[PET-MAD-S 1.6 (machine-learned potential)] MoNbSSe3 (space group P3m1, No. 156), Br_{Se} (site 1 of 3), substituted fraction x = 1/12 (remark: doubtful: it includes the strain energy of another functional's geometry): ΔE_sub = 0.58 eV
[DFT (PBEsol)] zinc aluminum gallium selenide ZnAlGaSe4 (space group I-4, No. 82), Cd_{Ga}, substituted fraction x = 1/5: ΔE_sub = 1.31 eV
[DFT (PBEsol)] Zr3CN (space group R3c, No. 161), Se_{N}, substituted fraction x = 1/6: ΔE_sub = 2.43 eV
[SevenNet-l3i5 (machine-learned potential)] stishovite (silica), P_{O}, substituted fraction x = 1/16: ΔE_sub = 9.11 eV
[PET-OMat-S+D3(BJ) (machine-learned potential)] Zn6S5Se (space group P3m1), In substituting for Zn (site 5 of 6), 1 in 18: ΔE_sub = 1.19 eV
[rev-vdW-DF2] MoWSe2Te2 (space group P-6m2, No. 187), Nb_{W}, substituted fraction x = 1/4: ΔE_sub = -1.25 eV
[r2SCAN meta-GGA] rutile tin dioxide, Al_{Sn}, substituted fraction x = 1/8 (remark: doubtful): ΔE_sub = -1.09 eV
[DFT (PBE)] Ge3C5 (space group P-43m, No. 215), As_{Ge}, substituted fraction x = 1/24: ΔE_sub = 1.80 eV
[DFT (PBEsol)] In3GaAs3Bi (space group Amm2, No. 38), S_{As} (next to 2 Ga and 2 In), substituted fraction x = 1/12: ΔE_sub = -0.10 eV
[SevenNet-l3i5+D3(BJ) (machine-learned potential)] WSSe (space group P-6m2, No. 187), Te_{Se} (site 2 of 2), substituted fraction x = 1/16: ΔE_sub = 0.95 eV
[TPSS] GeSi3 (space group R-3, No. 148), In_{Ge}, substituted fraction x = 1/8 (remark: doubtful: it includes the strain energy of another functional's geometry): ΔE_sub = 0.58 eV
[PET-OMAD-S (machine-learned potential)] Au2AgSn intermetallic (space group P-6m2, No. 187), Al_{Sn}, substituted fraction x = 1/8: ΔE_sub = -0.19 eV
[SevenNet-l3i5 (machine-learned potential)] GeSi2C2Sn (space group I-4m2, No. 119), Ga_{Ge}, substituted fraction x = 1/5 (remark: doubtful: it relaxed to a cell whose proportions differ from the given one's by over 8%): ΔE_sub = 0.25 eV
[PW91] Ti3Pd5 intermetallic (space group P4/mmm, No. 123), Au_{Pd} (next to 5 Pd and 5 Ti), substituted fraction x = 1/20 (remark: doubtful: it includes the strain energy of another functional's geometry): ΔE_sub = 0.12 eV
[PBE+D3] α-silicon nitride (space group P31c, No. 159), S_{N} (site 1 of 4), substituted fraction x = 1/16 (remark: doubtful: it includes the strain energy of another functional's geometry): ΔE_sub = 5.40 eV
[DFT (PBE)] diniobium carbide (space group P-3m1, No. 164), P_{C}, substituted fraction x = 1/9: ΔE_sub = 1.03 eV
[DFT (PBE)] YScAlN3 (space group P3m1), O substituting for N (next to 3 Al and 3 Sc), 1 in 12: ΔE_sub = -2.78 eV
[DFT (PBEsol)] OsSe2 (space group Pa-3), Bi substituting for Se, 1 in 16: ΔE_sub = 2.24 eV
[DFT (PBEsol)] ScTaFe2 intermetallic (space group Fm-3m, No. 225), Ni_{Fe}, substituted fraction x = 1/16: ΔE_sub = 0.22 eV
[DFT-LDA] Si6C5Ge (space group Cm), As substituting for C (site 3 of 5), 1 in 15 (remark: doubtful: it includes the strain energy of another functional's geometry): ΔE_sub = 1.54 eV
[DFT (PBE)] platinum dialuminide (space group I4/mmm, No. 139), Ag_{Pt}, +1% biaxial strain in the (001) plane, 1/8 doping (remark: doubtful: it includes the strain energy of another functional's geometry): ΔE_sub = 2.60 eV
[DFT (PBEsol)] Al2GaP2As (space group P3m1, No. 156), Pb_{Al} (next to 3 As and 1 P), substituted fraction x = 1/8: ΔE_sub = 2.36 eV
[SCAN] Al2SiO5 (space group Pnnm), Ge substituting for Al (6-fold site), 1 in 8 (remark: doubtful: it includes the strain energy of another functional's geometry): ΔE_sub = 6.55 eV
[DFT (PBE)] yttrium copper arsenide YCuAs2 (space group P4/nmm, No. 129), Ga_{As} (4-fold site), substituted fraction x = 1/16: ΔE_sub = 1.27 eV
[MACE-MPA-0 (machine-learned potential)] scandium indium nitride ScInN2 (space group R-3m, No. 166), Mg_{In}, +1.6% equibiaxial strain in (0001) ∥ cubic {111}, replacing 1 in every 7: ΔE_sub = -2.68 eV
[DFT-LDA] Sn3GeO8 (space group Immm, No. 71), Bi_{Sn} (site 2 of 2), substituted fraction x = 1/6: ΔE_sub = 3.01 eV
[PET-OMat-S (machine-learned potential)] δ-molybdenum mononitride (space group P6_3mc, No. 186), Sb_{Mo} (site 2 of 2), substituted fraction x = 1/16: ΔE_sub = 5.26 eV
[LDA+SOC] Pt2SSe2Te (space group P3m1), P substituting for S, 1 in 4 (remark: doubtful: it includes the strain energy of another functional's geometry): ΔE_sub = 0.18 eV
[PET-OMat-S (machine-learned potential)] Nb2HfCN2 (space group P-3m1, No. 164), Zr_{Hf}, substituted fraction x = 1/4: ΔE_sub = 0.10 eV
[DFT (PBE)] In2GaP2As (space group P3m1, No. 156), Pb_{Ga}, substituted fraction x = 1/4 (remark: doubtful: it includes the strain energy of another functional's geometry): ΔE_sub = 1.40 eV
[r2SCAN meta-GGA] AlIn intermetallic (space group P4/mmm, No. 123), Zn_{In}, substituted fraction x = 1/16: ΔE_sub = 0.03 eV
[r2SCAN meta-GGA] Pb4SSeTe2 (space group R3m), As substituting for S, 1 in 4 (remark: doubtful: it includes the strain energy of another functional's geometry): ΔE_sub = 1.66 eV